Calculated properties

Bi2Ti4O11 (C2/m, monoclinic) by r²SCAN shifted to the HSE06 gap → refractive index for 589 nm light polarised at an angle of 21° to the a-axis 2.36, n (λ = 589 nm, E at 22° to c) 2.49, index of refraction for b-polarized light (589 nm) 2.49
C10H12N2O2 (P-1) by r²SCAN+rVV10 shifted to the HSE06 gap → refractive index at 589 nm in a direction 38° from the b axis 1.53, n (λ = 589 nm, E at 45° to c) 1.87, n (λ = 589 nm, E at 48° to c) 2.32
GaCrVO6 (P42nm, tetragonal) by r²SCAN+U shifted to the HSE06 gap → ordinary refractive index at 589 nm 3.07, index of refraction for c-polarized light (589 nm) 2.93
C22H24O4S2 (P-1, triclinic) by r²SCAN+rVV10 shifted to the HSE06 gap → refractive index at 589 nm in a direction 25° from the b axis 1.66, refractive index for 589 nm light polarised at an angle of 37° to the a-axis 1.83, n (λ = 589 nm, E at 43° to c) 1.94
PaF5 (I4/m, tetragonal) by r²SCAN shifted to the HSE06 gap + SOC → ordinary refractive index at 589 nm 1.61, index of refraction for c-polarized light (589 nm) 1.52
In2GaAlS4 (I-4) by r²SCAN+rVV10 shifted to the HSE06 gap → ordinary refractive index at 589 nm 3.16, index of refraction for c-polarized light (589 nm) 2.90
La2GeBr2 (R-3m, rhombohedral) by r²SCAN+rVV10 shifted to the HSE06 gap → ordinary refractive index at 589 nm 2.36, index of refraction for c-polarized light (589 nm) 3.29
MgAl2Te3Se (P1, triclinic) by r²SCAN+rVV10 shifted to the HSE06 gap → refractive index at 589 nm in a direction 25° from the b axis 2.65, refractive index for 589 nm light polarised at an angle of 3° to the a-axis 2.66, n (λ = 589 nm, E at 56° to c) 2.69
LuMn2O5 (Pbam) by r²SCAN+U shifted to the HSE06 gap → refractive index for 589 nm light polarised parallel to the a-axis 2.27, index of refraction for b-polarized light (589 nm) 2.41, index of refraction for c-polarized light (589 nm) 2.46
KGe3AsP2 (Pmc21, orthorhombic) by r²SCAN+rVV10 shifted to the HSE06 gap → refractive index for 589 nm light polarised parallel to the a-axis 3.57, index of refraction for b-polarized light (589 nm) 3.16, index of refraction for c-polarized light (589 nm) 3.68
RbPb3Cl7 (C2/m, monoclinic) by r²SCAN shifted to the HSE06 gap + SOC → index of refraction for c-polarized light (589 nm) 2.11, refractive index along a* (λ = 589 nm) 2.13, index of refraction for b-polarized light (589 nm) 2.24
ZnHfO3 (R-3c, rhombohedral) by r²SCAN shifted to the HSE06 gap → ordinary refractive index at 589 nm 2.05, index of refraction for c-polarized light (589 nm) 2.02
Tl3Y2BiS6 (C2/m, monoclinic) by r²SCAN shifted to the HSE06 gap + SOC → index of refraction for b-polarized light (589 nm) 3.62, n (λ = 589 nm, E at 50° to c) 3.65, refractive index for 589 nm light polarised at an angle of 33° to the a-axis 3.83
Ca2Ag2US6 (C2/m, monoclinic) by r²SCAN+rVV10 shifted to the HSE06 gap → refractive index for 589 nm light polarised at an angle of 26° to the a-axis 2.90, index of refraction for b-polarized light (589 nm) 3.18, n (λ = 589 nm, E at 12° to c) 3.67
Ba8ZrTi7O24 (I4mm, tetragonal) by r²SCAN shifted to the HSE06 gap → ordinary refractive index at 589 nm 2.30, index of refraction for c-polarized light (589 nm) 2.25
EuCuScS3 (Cmcm, orthorhombic) by r²SCAN shifted to the HSE06 gap → refractive index for 589 nm light polarised parallel to the a-axis 2.46, index of refraction for b-polarized light (589 nm) 2.82, index of refraction for c-polarized light (589 nm) 2.75
Rb2GdYTe4 (P-3m1, trigonal) by r²SCAN+rVV10 shifted to the HSE06 gap → ordinary refractive index at 589 nm 2.88, index of refraction for c-polarized light (589 nm) 2.61
MnSeO4 (Pnma, orthorhombic) by r²SCAN+U shifted to the HSE06 gap → refractive index for 589 nm light polarised parallel to the a-axis 1.82, index of refraction for b-polarized light (589 nm) 1.83, index of refraction for c-polarized light (589 nm) 1.82
Cu2MgSiS4 (I-42m, tetragonal) by r²SCAN shifted to the HSE06 gap → ordinary refractive index at 589 nm 2.48, index of refraction for c-polarized light (589 nm) 2.56
β-CrAsO4 by r²SCAN+U shifted to the HSE06 gap → refractive index for 589 nm light polarised parallel to the a-axis 1.98, index of refraction for b-polarized light (589 nm) 2.01, index of refraction for c-polarized light (589 nm) 1.96
PrFe(CN)6·4H2O (Cmcm) by r²SCAN+rVV10 shifted to the HSE06 gap → refractive index for 589 nm light polarised parallel to the a-axis 1.68, index of refraction for b-polarized light (589 nm) 1.66, index of refraction for c-polarized light (589 nm) 1.65
K2MnU3O11 (R-3c, rhombohedral) by r²SCAN+U shifted to the HSE06 gap → ordinary refractive index at 589 nm 2.23, index of refraction for c-polarized light (589 nm) 2.21
MnSbTe2I (C2/m, monoclinic) by r²SCAN+rVV10 shifted to the HSE06 gap → n (λ = 589 nm, E at 30° to c) 3.61, refractive index for 589 nm light polarised at an angle of 29° to the a-axis 5.16, index of refraction for b-polarized light (589 nm) 5.42
LiHoSe2 (R-3m, rhombohedral) by r²SCAN shifted to the HSE06 gap → ordinary refractive index at 589 nm 2.66, index of refraction for c-polarized light (589 nm) 2.51
CuReO4 (I41cd, tetragonal) by r²SCAN shifted to the HSE06 gap → ordinary refractive index at 589 nm 2.69, index of refraction for c-polarized light (589 nm) 2.78
KRuH2Br8 (C2/m) by r²SCAN+rVV10 shifted to the HSE06 gap → index of refraction for b-polarized light (589 nm) 0.99, refractive index (589 nm, nearly ⊥ bc plane) 1.33, n (λ = 589 nm, E at 3° to c) 2.35
V(CO3)2 (I-42d, tetragonal) by r²SCAN+U shifted to the HSE06 gap → ordinary refractive index at 589 nm 1.99, index of refraction for c-polarized light (589 nm) 2.19
K3Na3ScCl8 (R-3m, rhombohedral) by r²SCAN+rVV10 shifted to the HSE06 gap → ordinary refractive index at 589 nm 1.63, index of refraction for c-polarized light (589 nm) 1.66
C8H7O9Tb (P-1, triclinic) by r²SCAN+rVV10 shifted to the HSE06 gap → refractive index at 589 nm in a direction 52° from the b axis 1.65, n (λ = 589 nm, E at 31° to c) 1.68, refractive index (589 nm, nearly ⊥ bc plane) 1.77
KMnNpCl6 (P-31c, trigonal) by r²SCAN+U+rVV10 shifted to the HSE06 gap → ordinary refractive index at 589 nm 1.71, index of refraction for c-polarized light (589 nm) 1.67
SrHf4N6 (Cmcm, orthorhombic) by r²SCAN shifted to the HSE06 gap → refractive index for 589 nm light polarised parallel to the a-axis 3.19, index of refraction for b-polarized light (589 nm) 3.07, index of refraction for c-polarized light (589 nm) 2.86
K2Na3OsO6 (C2/m, monoclinic) by r²SCAN shifted to the HSE06 gap → index of refraction for b-polarized light (589 nm) 1.65, refractive index for 589 nm light polarised at an angle of 19° to the a-axis 2.01, n (λ = 589 nm, E at 42° to c) 2.25